Calculated properties

r2SCAN-D4//ωB97X-D3(BJ) gives the gas-phase dissociative ionization e⁻ + Pt(MeCp)HMe2 → PtHMe2⁺ + MeCp + 2 e⁻ (remark: not checked against measurements) a thermochemical threshold energy at 0 K of 10.04 eV.

rev-vdW-DF2 on r2SCAN+rVV10 geometries predicts that the reaction Te-O + NH3 → Te-NH2 + H-O of one molecule with one Te-O bond in TeO₂ glass (for cleavage of one 1.95 Å bond selected for a low transition-state energy, where the attacked Te has 4 O neighbors and the departing O has 2 Te neighbors, with an Te–O–Te angle of 134°) (remark: barely checked against measurements; a learned potential made the glass; probably about 0.2 eV too low, to judge by coupled cluster on molecules; leaves out any barrier to the bond's final parting) has a transition-state energy (relative to the free gas and the empty glass) of 0.74 eV and an activation barrier (from the molecule's lowest state beside the bond) of 0.63 eV.

a collision-limit estimate on ωB97M-V//PBE0-D3(BJ) gives the gas-phase reaction [La(OMe)3]2 → 2 La(OMe)3 (remark: not checked against measurements) a log10 of an upper bound on the high-pressure rate constant in s⁻¹ (300 °C) of -0.1 and a log10 of an upper bound on the high-pressure rate constant in s⁻¹ (400 °C) of 2.7.

r2SCAN meta-GGA gives a Ga atom (bonded to 4 O; 3.95 Å from the defect) at an O vacancy holding one H (charge -1; as H on metal; the missing O was bonded to 1 In and 3 Zn; nearest metals Zn at 2.0 Å, Zn at 2.2 Å, In at 2.2 Å, Zn at 2.4 Å and Zn at 3.2 Å) in non-crystalline In–Ga–Zn oxide with [In]:[Ga]:[Zn] = 2:1:3 (remark: not checked against measurements; a learned potential made the glass; it may ionize in a larger cell; metals trap two of the electrons, and in HSE06 such forms are almost never as stable as charge +1; without the cell's charged background, about 0.2 eV higher per unit of positive charge; with the core hole its sign may differ) an initial-state Ga 1s binding-energy shift (relative to its element's mean in the defect-free film) of 0.32 eV and an initial-state Ga 1s binding-energy shift (relative to the same atom without the defect) of 0.20 eV.

r2SCAN+rVV10 predicts that a surface O atom (bonded to 2 Y, and to Si of the adsorbate; 0.1 Å above the adsorbate-free surface's top heavy atom) beside reacted SiMe3Cl (split into C3H9Si (on O) and Cl (on Y)) on hydroxylated bixbyite Y₂O₃(111) surface with 3.1 bridging OH groups per nm² (surface coverage 0.52 nm⁻²) (remark: other products may be lower) has a shortest bond length O-Y of 2.33 Å, a longest bond length O-Y of 2.45 Å and a bond length O-Si (to the adsorbate) of 1.64 Å.

harmonic transition-state theory on rev-vdW-DF2 predicts that SiHCl₃(ads) → SiCl₃(ads) + H(ads) on Si-terminated PtSi(011), axes b < a < c, at an Pt precoverage of 17.7 nm⁻² (slab cell with a surface area of 1.58 nm²) (remark: this method missed its lab check on clean surfaces' barriers; the saddle is mainly another motion than the bond's breaking; may be too fast, as any rise to the separated fragments isn't counted) has a log10 of the reaction probability per collision from the gas (300 °C) of 0.0.

r2SCAN meta-GGA gives an O atom (bonded to 1 In and 3 Zn; 3.44 Å from the defect) at an O vacancy (charge +2; the missing O was bonded to 2 In and 2 Zn; nearest metals Zn at 2.3 Å, Zn at 2.3 Å, In at 2.7 Å, In at 3.0 Å and Zn at 3.0 Å) in amorphous indium zinc oxide with an atomic In:Zn ratio of 1:2 (remark: not checked against measurements; a learned potential made the glass; without the cell's charged background, about 0.2 eV higher per unit of positive charge; with the core hole its sign may differ) an initial-state O 1s binding-energy shift (relative to its element's mean in the defect-free film) of 0.16 eV and an initial-state O 1s binding-energy shift (relative to the same atom without the defect) of 0.14 eV.

rev-vdW-DF2 gives the TS for inward diffusion of H at Si-terminated ZrSi₂(021) (axes c < a < b, the most weakly bound atom of an adsorbed layer of 9.8 H atoms/nm² (6 per cell), with the others left on the surface, between its most stable site up to 2.58 Å deep and that 2.58 to 5.16 Å deep) a largest displacement of a host atom (in the cell, from all its H atoms together) of 0.25 Å and a strain energy of the host lattice (in the cell, from all its H atoms together) of 0.59 eV.

r2SCAN meta-GGA gives an In atom (bonded to 6 O; 3.26 Å from the defect) at interstitial H (charge -1; as H on metal; nearest metals Zn at 1.7 Å, Zn at 1.7 Å, Ga at 2.6 Å, Ga at 3.1 Å and In at 3.3 Å) in non-crystalline In–Ga–Zn oxide with [In]:[Ga]:[Zn] = 1:4:1 (remark: not checked against measurements; a learned potential made the glass; usually not the lowest form at this charge; without the cell's charged background, about 0.2 eV higher per unit of positive charge; with the core hole its sign may differ) an initial-state In 1s binding-energy shift (relative to its element's mean in the defect-free film) of -0.62 eV and an initial-state In 1s binding-energy shift (relative to the same atom without the defect) of -0.07 eV.

r2SCAN+rVV10//rev-vdW-DF2 predicts that the reaction Al(CH3CH(CH2)CH3)3* → Al(CH3CH(CH2)CH3)2* + CH3CH(CH2)CH3* on Al/Ni-terminated NiAl(110) precovered with 1.2 iPr-dad per nm² (1.64 nm² cell, iPr-dad: 1,4-diisopropyl-1,4-diazabutadiene) (remark: the same calculation in rev-vdW-DF2 missed its lab check on clean surfaces' barriers; any barrier to entering the layer is left out) has an energy of the transition state relative to the gas-phase reactant of -0.83 eV.

harmonic transition-state theory on RPBE//rev-vdW-DF2 gives CCHCH₂O(a) → CCHCHO(a) + H(a) on the Pt(111) facet a log10 of the forward rate constant in s⁻¹ (200 °C) of 8.3, a log10 of the forward rate constant in s⁻¹ (300 °C) of 9.1, a log10 of the forward rate constant in s⁻¹ (400 °C) of 9.7 and a log10 of the backward rate constant in s⁻¹ (300 °C, per site at unit coverages) of 2.9.

DFT-LDA predicts that a bilayer of MoSiGeN4 (N-Ge-N-Mo-N-Si-N from the bottom) on MoSi2N4 sliding from AbBcBbA BaAcAaB to AbBcBbA CbBaBbC stacking (stacking order: bottom → top, anions: uppercase, in-plane lattices: strained to match) (remark: not checked against measurements; the LDA lacks long-range dispersion) has an interlayer binding energy (in AbBcBbA BaAcAaB stacking) of 11.97 meV/Å².

r2SCAN on HSE06 geometries predicts that the complex formed by an aluminum atom occupying a hafnium lattice site and a tungsten atom occupying a hafnium lattice site in monoclinic hafnium dioxide (charge state -2, total spin 3/2, approximate point group C1) has a net spin on all the Al atoms of 0.01 electrons, a net spin on all the Hf atoms of 0.14 electrons, a net spin on all the O atoms of 0.64 electrons and a net spin on all the W atoms of 2.21 electrons.

RPBE on rescaled rev-vdW-DF2 geometries gives S in place of one Si atom 3.3 Å below the Ni/Si-terminated NiSi(010) surface (axes b < a < c) (remark: the same calculation in rev-vdW-DF2 missed its lab check on pure metals) a substitution energy (S taken from gaseous H2S minus H2, Si returned to solid Si) of 1.47 eV and a segregation energy (from the like site 5.0 Å deep, negative if this site is favored) of 0.04 eV.

HSE06 hybrid DFT gives the complex formed by a fluorine atom occupying an oxygen lattice site and a gallium atom occupying a zirconium lattice site in monoclinic zirconium oxide (P2₁/c) (charge -1, spin 1/2, on the O site with 3 Zr at a mean 2.09 Å, about C1 symmetry, nucleus: O with 3 Zr at 2.10 to 2.20 Å and 1 Ga at 2.27 Å, 2.27 Å from the atom with the most spin) (remark: this charge is never the stable one) an isotropic ¹⁷O hyperfine coupling a of -85.9 MHz, an axial ¹⁷O hyperfine coupling b (A∥ = a + 2b) of -6.15 MHz, a net spin on the atom (in its Voronoi cell) of 0.061 electrons, a net s spin on the atom (in its PAW sphere) of 0.009 electrons and a net p spin on the atom (in its PAW sphere) of 0.029 electrons.

binary-encounter-Bethe (BEB) theory on Hartree-Fock orbitals with an ωB97M-V threshold gives gaseous CF2ClBr (name: bromochlorodifluoromethane) (remark: this method missed its lab check) a peak total electron-impact ionization cross section of 9.53 Å².

binary-encounter-Bethe (BEB) theory on Hartree-Fock orbitals with an ωB97M-V threshold predicts that gaseous GeF4(thf) (name: tetrafluoro(tetrahydrofuran)germanium) (remark: this method missed its lab check) has a peak total electron-impact ionization cross section of 16.0 Å².

r2SCAN meta-GGA predicts that an O atom (bonded to 1 Ga and 3 Zn; 3.09 Å from the defect) at an O vacancy (charge 0; the missing O was bonded to 1 Ga and 3 Zn; nearest metals Ga at 1.5 Å, Zn at 1.6 Å, Zn at 2.7 Å, Zn at 2.8 Å and Zn at 3.1 Å) in amorphous Ga-Zn oxide (Ga:Zn = 1:5) (remark: such values missed their lab check; a learned potential made the glass) has a quadrupole coupling C_Q of ¹⁷O of -2.48 MHz and a field-gradient asymmetry η of 0.84.

binary-encounter-Bethe (BEB) theory on G0W0 levels//ωB97X-D3(BJ) gives gaseous SiFI3 (name: fluorotriiodosilane) (remark: not checked against measurements) an electron-impact ionization rate coefficient (Maxwellian electrons, kT = 2 eV) of 8.4e-16 m³/s, an electron-impact ionization rate coefficient (Maxwellian electrons, kT = 3 eV) of 6.4e-15 m³/s, an electron-impact ionization rate coefficient (Maxwellian electrons, kT = 5 eV) of 3.7e-14 m³/s and an electron-impact ionization rate coefficient (Maxwellian electrons, kT = 10 eV) of 1.7e-13 m³/s.

r2SCAN meta-GGA gives an O atom (bonded to 2 In and 1 Ga; 3.37 Å from the defect) at an O vacancy (charge 0; the missing O was bonded to 1 In, 2 Ga and 1 Zn; nearest metals In at 1.6 Å, Ga at 1.6 Å, Ga at 2.7 Å, Zn at 3.1 Å and Ga at 3.2 Å) in non-crystalline In–Ga–Zn oxide with [In]:[Ga]:[Zn] = 3:2:1 (remark: not checked against measurements; a learned potential made the glass; the structure isn't a minimum in HSE06; with the core hole its sign may differ) an initial-state O 1s binding-energy shift (relative to its element's mean in the defect-free film) of -0.31 eV and an initial-state O 1s binding-energy shift (relative to the same atom without the defect) of -0.19 eV.

r2SCAN meta-GGA predicts that zirconium at the coincidence-lattice interface of aluminum (111) with the titanium-terminated (111) face of TiN (preferred site, area per solute 0.90 nm², surface cell ratio 13:12, relative rotation 16.1°, residual TiN strain -1.7% / -1.7%) (remark: an idealized interface, with no sites tried inside the TiN; may depend on the cell's size) has a shortest Zr-Al distance from the solute of 2.81 Å, a Bader charge of the Zr solute of 0.78 e, a Hirshfeld magnetic moment of the Zr solute of 0.00 μB and a Voronoi volume of the Zr solute of 17.0 Å³.

rev-vdW-DF2 predicts that loss of one Br atom from adsorbed SiBrI₂ to the surface, forming SiI₂* and Br*, on Si-terminated Mo₅Si₃(110) (remark: not checked against measurements) has a reaction energy (each species adsorbed separately) of -0.78 eV.

PBEsol ΔSCF on HSE06 geometries predicts that a Si atom (bonded to 2 O at 1.64 to 1.66 Å, 1 Si at 2.31 Å and 1 Ge at 2.33 Å; bonded to the added O; 0.7 Å into the Si0.75Ge0.25 from the Si0.75Ge0.25/SiO2 interface at the channel's upper face) at a Si dangling bond (backed by one Ge, one O and one Si) with added OH (charge 0; 0.2 Å into the amorphous SiO2 from the Si0.75Ge0.25/SiO2 interface at the channel's upper face) in a stack of HfO₂ with an interfacial layer of SiO₂ on Si₀.₇₅Ge₀.₂₅(001) strained to match silicon (remark: atoms' shifts narrowly missed their lab check; one small model of the interface; the alloy is an ordered stand-in; the frozen core made Si's shifts 12% too large in test molecules) has a core-level Si 2p binding-energy shift (relative to the mean line inside the Si0.75Ge0.25 without the defect) of 1.30 eV, an initial-state part of the Si 2p shift (relative to the mean line inside the Si0.75Ge0.25 without the defect) of 0.59 eV and a final-state (screening) part of the Si 2p shift (relative to the mean line inside the Si0.75Ge0.25 without the defect) of 0.71 eV.

r2SCAN+rVV10 predicts that the reaction OH* + NH3 → NH2* + H2O (surface group's replacement) on hydroxylated hexagonal La2O3(0001), with 10.0 OH per nm² (1.20 nm² cell) (remark: not checked against measurements; a higher saddle may lie on the way; a lower path may exist; the product isn't quite the equation's; the saddle covers only a later part of the step) has an activation barrier (from the adsorbed state) of 1.37 eV and a transition-state energy (relative to the separated reactants) of 0.76 eV.

HSE06 on r2SCAN geometries predicts that ZnO (hexagonal, P63mc) with 6.25% V occupancy on the Zn site (2.6×10²¹ cm⁻³) (periodic dopants in charge state q = 0, undoped lattice parameters from r2SCAN, w/o SOC) (remark: not checked against measurements) has a calculated mean energy of the majority-spin impurity band in the gap (above the valence band edge) of 0.85 eV, a calculated bottom of the majority-spin impurity band in the gap (above the valence band edge) of 0.79 eV, a calculated top of the majority-spin impurity band in the gap (above the valence band edge) of 0.92 eV, a filling of the majority-spin impurity band in the gap of 100 %, a share on V of the majority-spin impurity band in the gap of 75 % and a share on V's neighbors of the majority-spin impurity band in the gap of 16 %.

RPBE on r2SCAN+rVV10 geometries predicts that single Zn atom on freestanding GaSe monolayer with one Se vacancy in the top Se layer (remark: not checked against measurements; a lower state that displaces an atom of the sheet isn't counted) has a barrier to pass through the sheet from its deepest site of 0.97 eV.

r2SCAN+rVV10 on r2SCAN geometries gives one impact of a neutral 25 eV H atom on dimerized Si(100) (2×1) with a single Cl chemisorbed on every dimer atom (normal incidence, aim point 0.1 Å from the highest-lying Si, line–atom distances 0.75 Å (Cl, 1.9 Å above top) and 0.10 Å (Si, at top), 0 K slab, at the peak of the force on the projectile) (remark: not checked against measurements; one trajectory, not a mean) a potential energy (relative to the slab at rest and the projectile far away) of 14.43 eV.

rev-vdW-DF2 predicts that NiCl adsorbed on Ni-terminated δ-Ni2Si(100) (axes b < a < c) precovered with 5.7 I per nm² (1.05 nm² cell) has a net Bader charge on the adsorbate of -0.36 e, a work function change on adsorption of -0.02 eV and a highest harmonic wavenumber of the adsorbate of 248 cm-1.

G0W0@ωB97X-D3(BJ)//ωB97X-D3(BJ) gives gaseous Mo(PhEt) (name: (ethylbenzene)molybdenum) (remark: not checked against measurements) a binding energy of occupied level 7 (counted from the highest, with levels of like energy grouped) of 11.9 eV, a binding energy of occupied level 8 (counted from the highest, with levels of like energy grouped) of 12.2 eV, a binding energy of occupied level 9 (counted from the highest, with levels of like energy grouped) of 12.9 eV, a binding energy of occupied level 10 (counted from the highest, with levels of like energy grouped) of 13.3 eV, a binding energy of occupied level 11 (counted from the highest, with levels of like energy grouped) of 13.9 eV and a binding energy of occupied level 12 (counted from the highest, with levels of like energy grouped) of 14.3 eV.

harmonic transition-state theory on r2SCAN+rVV10//rev-vdW-DF2 gives *CH₂CHCHN(CH₂)CH₂ decomposition to *CH₂NCH₂ + *CH₂CHCH over the Si-terminated (111) facet of NiSi₂ already covered by 7.8 O adatoms per nm² (slab cell with a surface area of 1.15 nm²) (remark: the same calculation in rev-vdW-DF2 missed its lab check on clean surfaces' barriers; the surface itself rearranges; the layer rearranges into a lower form than its reference; an adsorbed state may be short-lived; the layer has a lower arrangement that the search missed; counts from the reactant's rearranged layer; the search may have missed a lower arrangement of the layer; may include a further rebuilding of the surface) a log10 of the forward rate constant in s⁻¹ (200 °C) of -1.5, a log10 of the forward rate constant in s⁻¹ (300 °C) of 1.1 and a log10 of the forward rate constant in s⁻¹ (400 °C) of 3.0.

HISS gives the complex formed by a phosphorus atom occupying a silicon lattice site and a carbon-site vacancy in 4H-silicon carbide (P6₃mc) (carbon and silicon sites both quasi-cubic, net magnetic moments of 0 and 1 μB for charge states +1 and 0 respectively, charge state +1 in a metastable configuration) (remark: this method missed its lab check) a transition level above valence band (+1/0) of 2.39 eV and a transition level below conduction band (+1/0) of 1.29 eV.

rev-vdW-DF2 on r2SCAN+rVV10 geometries gives the reaction Si-O + HCl → Si-Cl + H-O of one molecule with one Si-O bond in borophosphosilicate glass with three B and two P to 14 Si (modelled as Si28B6P4O75) (lowest found in a search over such bonds) (remark: the same calculation in r2SCAN+rVV10 missed its lab check on reaction energies; the glass is a bond-switching model) a reaction energy (from the free gas and the empty glass, negative if favourable) of -0.14 eV.